First-principles data

Ga3AlPAs3 [P3m1], (11-20) surface, 9.9 Å film
functional: AM05
CBM depth below vacuum: 3.69 eV

tetragonal ordered CdS0.2Se0.8(100) surface [I-4m2], slab thickness = 8.5 Å
functional: SCAN+rVV10
CBM depth below vacuum: 4.29 eV

ZrSn2S6 [P-31m], sheet, 1 layer
functional: LDA
CBM depth below vacuum: 6.20 eV

SnSe2, two-dimensional crystal
functional: rev-vdW-DF2
CBM depth below vacuum: 5.43 eV

trigonal ordered LiBa0.5Ca0.5P(11-20) surface [P-3m1], slab thickness = 11.0 Å
functional: HSE06
CBM depth below vacuum: 1.96 eV

monoclinic CuSn2GaO4(100) surface [C2/m], slab thickness = 16.9 Å
functional: mBEEF
CBM depth below vacuum: 3.38 eV

monoclinic ordered Cd0.8Zn0.2Te(010) surface [Cm], slab thickness = 4.5 Å
functional: r2SCAN
CBM depth below vacuum: 3.18 eV

InGaSTe, sheet
functional: HSE06
remark: doubtful
CBM depth below vacuum: 4.18 eV

monoclinic Cu2CdGeSSe3(010) surface [Cm], slab thickness = 16.0 Å
functional: PBEsol
CBM depth below vacuum: 4.74 eV

In3SeF7, two-dimensional crystal
functional: HISS
remark: doubtful
CBM depth below vacuum: 3.72 eV

trigonal PbAl2ZrO6(11-20) surface [P-3m1], slab thickness = 3.4 Å
functional: r2SCAN
CBM depth below vacuum: 2.33 eV

orthorhombic ordered Cd0.5Zn0.5O(100) surface [Pna21], slab thickness = 8.8 Å
functional: HSE06
CBM depth below vacuum: 4.38 eV

rhombohedral NiPSe3 [R-3], two-dimensional crystal, thickness 1 layer
functional: HSE06+D3
remark: not the ground state
CBM depth below vacuum: 4.02 eV

TiS2I2, two-dimensional crystal
functional: LDA
CBM depth below vacuum: 5.29 eV

GaSeF [Pnnm], sheet, 2 layers
functional: PBEsol+D3(BJ)
CBM depth below vacuum: 4.74 eV

rhombohedral CdInSbSe(11-20) surface [R3m], slab thickness = 13.4 Å
functional: HSEsol
CBM depth below vacuum: 4.06 eV

rhombohedral SrPdF6(11-20) surface [R-3m], slab thickness = 3.6 Å
functional: optB88-vdW
CBM depth below vacuum: 6.00 eV

PtTeSe4, two-dimensional crystal
functional: HSEsol
CBM depth below vacuum: 4.60 eV

Hf5S7Se3 [Cm], sheet, 2 layers
functional: rVV10
CBM depth below vacuum: 5.19 eV

GaAl3BAs5 [Imm2], (100) surface, 7.7 Å film
functional: r2SCAN
CBM depth below vacuum: 4.50 eV

trigonal La2GeI2 [P-3m1], two-dimensional crystal, 2 layers thick
functional: rVV10
CBM depth below vacuum: 4.60 eV

Ba2CdB2O6 [C2/m], (100) surface, 4.2 Å film
functional: r2SCAN+D3(BJ)+SOC
CBM depth below vacuum: 1.31 eV

orthorhombic ordered In0.5Al0.5P0.5As0.5(100) surface [Pmn21], slab thickness = 8.2 Å
functional: WC
CBM depth below vacuum: 4.03 eV

cubic CoPSe(001) surface [P213], slab thickness = 11.0 Å
functional: PBEsol
CBM depth below vacuum: 4.91 eV